silver orthothiophosphate (space group No. 121); DD-r2SCANH with spin-orbit coupling; offset of the lowest direct gap above the band gap computed with DD-r²SCANH 0.31 eV
LiI·H2O (space group No. 51); DD-r2SCANH with spin-orbit coupling; offset of the lowest direct gap above the band gap computed with DD-r²SCANH 0.08 eV
TlNbTeO5 (space group No. 9); DD-r2SCANH with spin-orbit coupling; offset of the lowest direct gap above the band gap computed with DD-r²SCANH 0.02 eV
CsAgF6 (space group R-3); DD-r2SCANH with spin-orbit coupling; offset of the lowest direct gap above the band gap computed with DD-r²SCANH 0.04 eV
TlPaO4 (space group R-3m); DD-r2SCANH with spin-orbit coupling; offset of the lowest direct gap above the band gap computed with DD-r²SCANH 0.55 eV
zinc tetraphosphide (space group No. 92); DD-r2SCANH with spin-orbit coupling; offset of the lowest direct gap above the band gap computed with DD-r²SCANH 0.04 eV
SrHI (space group P4/nmm); DD-r2SCANH with spin-orbit coupling; offset of the lowest direct gap above the band gap computed with DD-r²SCANH 0.08 eV
Sr6N3HI2 (space group No. 164); DD-r2SCANH with spin-orbit coupling; offset of the lowest direct gap above the band gap computed with DD-r²SCANH 0.00 eV
YZnAsO (space group P4/nmm); DD-r2SCANH with spin-orbit coupling; offset of the lowest direct gap above the band gap computed with DD-r²SCANH 0.00 eV
double perovskite LiLa2SbO6; DD-r2SCANH with spin-orbit coupling; offset of the lowest direct gap above the band gap computed with DD-r²SCANH 0.26 eV
RbCu3Br4 (space group I222); DD-r2SCANH with spin-orbit coupling; offset of the lowest direct gap above the band gap computed with DD-r²SCANH 0.49 eV
RbAg3S2 (space group No. 164); DD-r2SCANH with spin-orbit coupling; offset of the lowest direct gap above the band gap computed with DD-r²SCANH 0.49 eV
beta-diboron trioxide (space group No. 36); DD-r2SCANH; offset of the lowest direct gap above the band gap computed with DD-r²SCANH 0.22 eV
RbSn2Br5 (space group No. 140); DD-r2SCANH with spin-orbit coupling; offset of the lowest direct gap above the band gap computed with DD-r²SCANH 0.21 eV
rhombohedral CsGeCl3 (space group R3m); DD-r2SCANH with spin-orbit coupling; offset of the lowest direct gap above the band gap computed with DD-r²SCANH 0.00 eV
Rb2LiScCl6 (space group No. 225); DD-r2SCANH with spin-orbit coupling; offset of the lowest direct gap above the band gap computed with DD-r²SCANH 0.00 eV
Mg7HgTa4O18 (space group P3); DD-r2SCANH with spin-orbit coupling; offset of the lowest direct gap above the band gap computed with DD-r²SCANH 0.15 eV
cesium dibromoiodate(I) (space group No. 166); DD-r2SCANH with spin-orbit coupling; offset of the lowest direct gap above the band gap computed with DD-r²SCANH 0.29 eV
CaCuI3 (space group C2/m); DD-r2SCANH with spin-orbit coupling; offset of the lowest direct gap above the band gap computed with DD-r²SCANH 0.05 eV
sodium metatantalate (space group No. 161); DD-r2SCANH with spin-orbit coupling; offset of the lowest direct gap above the band gap computed with DD-r²SCANH 0.00 eV
Li2Be(CN2)2 (space group No. 122); DD-r2SCANH; offset of the lowest direct gap above the band gap computed with DD-r²SCANH 0.09 eV
AgCdScI6 (space group No. 149); DD-r2SCANH with spin-orbit coupling; offset of the lowest direct gap above the band gap computed with DD-r²SCANH 0.50 eV
YBiAl2Se6 (space group Pm); DD-r2SCANH with spin-orbit coupling; offset of the lowest direct gap above the band gap computed with DD-r²SCANH 0.23 eV
Ca2WO5 (space group No. 14); DD-r2SCANH with spin-orbit coupling; offset of the lowest direct gap above the band gap computed with DD-r²SCANH 0.04 eV
Ba2CdTeO6 (space group No. 225); DD-r2SCANH with spin-orbit coupling; offset of the lowest direct gap above the band gap computed with DD-r²SCANH 0.00 eV
Sr2AlNbO6 (space group Fm-3m); DD-r2SCANH with spin-orbit coupling; offset of the lowest direct gap above the band gap computed with DD-r²SCANH 0.00 eV
K2AuP (space group No. 63); DD-r2SCANH with spin-orbit coupling; offset of the lowest direct gap above the band gap computed with DD-r²SCANH 0.00 eV
Zn2(NH2)F3 (space group No. 5); DD-r2SCANH with spin-orbit coupling; offset of the lowest direct gap above the band gap computed with DD-r²SCANH 0.00 eV
LaRhS3 (space group No. 63); DD-r2SCANH with spin-orbit coupling; offset of the lowest direct gap above the band gap computed with DD-r²SCANH 0.00 eV
Na2MgF4 (space group No. 139); DD-r2SCANH; offset of the lowest direct gap above the band gap computed with DD-r²SCANH 0.17 eV
Ba2NI (space group No. 164); DD-r2SCANH with spin-orbit coupling; offset of the lowest direct gap above the band gap computed with DD-r²SCANH 0.00 eV
RbCuSe (space group No. 63); DD-r2SCANH with spin-orbit coupling; offset of the lowest direct gap above the band gap computed with DD-r²SCANH 0.04 eV